DFT results

## YGaN2 (space group P-3m1)
PBEsol results
extinction coefficient at 193 nm: 1.833

## Li2Ba7Sn2P12O40 (space group P-1)
r2SCAN results
density: 4.018 g/cm³
mean distance to the nearest neighbour: 1.681 Å
lattice constant a: 7.590 Å
lattice constant b: 7.839 Å
lattice constant c: 15.96 Å
mean distance from the Sn site to its 6 nearest neighbours: 2.653 Å

## HfSe2 (hafnium diselenide) (space group Pa-3)
WC results
remark: doubtful: it includes the strain energy of another functional's geometry
energy relative to the Pnma structure: 115.9 meV/atom

## Rb2AuBi (space group Cmcm)
WC results
mean electron mass: 0.20 m_e

## VMnFeGa (space group F-43m)
PET-OMat-S (machine-learned potential) results
volume: 12.0 Å³/atom

## CoIrAgCu (space group Pmm2)
r2SCAN results
bulk modulus: 180 GPa

## La2Cr2C3 (space group C2/m)
SevenNet-l3i5 (machine-learned potential) results
bulk modulus: 114 GPa

## Ba4Ti3O10 (space group I4/mmm), cell parameters taken from Ba4Ge3O10
r2SCAN results
mean electron mass: 0.67 m_e

## SiSn (space group P3m1)
BEEF-vdW results
volume: 28.2 Å³/atom

## AgAlTiSe4 (space group I-4), cell parameters taken from AgAlSnSe4
r2SCAN results
computed band gap: 1.29 eV

## L12 Pt3Ag, +0.5% axial strain in the [110] direction
PET-OMAD-S (machine-learned potential) results
energy relative to the unstrained cell: 0.209 meV/atom
uniaxial stress, positive in tension: 0.866 GPa

## RbLiH2Br2Cl2 (space group C2), uniaxial ε_[010] = +2.4%, ε⊥ = 0
PBEsol results
hole mass (harmonic mean over directions): 1.870 m_e

## Sc2Ti6AsP3 (space group Amm2)
PET-OMAD-S (machine-learned potential) results
volume: 15.5 Å³/atom

## Ba2FePbF6 (space group P4/mmm), on the lattice of Ba2FePbO6
HSE06 results
computed band gap: 0.00 eV

## Cd4HgO5 (space group C2/m), +3.6% biaxial strain in the (001) plane, other dimensions held
PBEsol results
energy relative to the unstrained cell: 28.52 meV/atom
mean in-plane stress, positive in tension: 8.944 GPa

## Pd4AuCuSn2 (space group Pmmm), (001) plane strained biaxially by -4.5%
r2SCAN results
longest distance from Sn to its first shell of neighbours: 3.021 Å
strain normal to the (001) plane: 6.414 %